Calculated properties

| formula | symmetry | theory | remark | E_form [eV/atom] |
|---|---|---|---|---|
| thortveitite-type Sc2Ge2O7 | - | DFT-r2SCAN | - | -2.8 |
| niobium germanide (Nb5Ge) | Cmmm, #65 | DFT-r2SCAN | - | -0.2 |
| lanthanum silver indium oxide (LaAg2InO4) | P-3m1, #164 | rMS-RPBEl | - | -1.4 |
| AlFBrI | R3m, #160 | rVV10 | - | -1.4 |
| Nb-Ru compound Nb4Ru | R-3m, #166 | DFT (LDA) | - | -0.2 |
| Cd5SSeTe3 | R3m, #160 | DFT (LDA) | doubtful: it includes the strain energy of another functional's geometry | -0.4 |
| Sc-Ir-Sn compound ScIrSn | F-43m, #216 | DFT-HSE06 | doubtful: it includes the strain energy of another functional's geometry | -0.8 |
| HfTa2N | P4/nmm | DFT-HSE06 | doubtful: it includes the strain energy of another functional's geometry | -0.9 |
| La-Au-Zn compound LaAu2Zn3 | P6/mmm, #191 | DFT-HSE06 | doubtful: it includes the strain energy of another functional's geometry | -0.5 |
| lead carbide (Pb7C3) | Imm2, #44 | PET-OMat-S (machine-learned potential) | - | 1.0 |
| SrZn2Cl2F4 | Cm, #8 | DFT-PBEsol | - | -2.4 |
| strontium manganese iridium phosphide (SrMnIrP2) | I-4m2, #119 | DFT (LDA) | doubtful: it includes the strain energy of another functional's geometry | -0.9 |
| Ca2Rh3As | R-3m | mBEEF | - | -0.7 |
| Ta2HfB6 | P6/mmm | rev-vdW-DF2 | doubtful: it includes the strain energy of another functional's geometry | -0.8 |
| W-Rh-Al compound W3RhAl4 | Cmmm, #65 | DFT-PBEsol | - | -0.1 |
| HfTi3C4 | Cmmm | PET-OMat-S (machine-learned potential) | - | -0.9 |